Zr2CdC (R-3m) by GGA-PBEsol → net magnetic moment 0.00 μB per atom
Pd5InAs (P4/mmm) by r²SCAN, from the Fermi surface → mean plasma frequency 3.28 eV
Na4Pd2O(061) slab (C2/c) by GGA-PBEsol → work function 2.29 eV
Ca(OH)Br (P63mc) by HSE → computed band gap 5.59 eV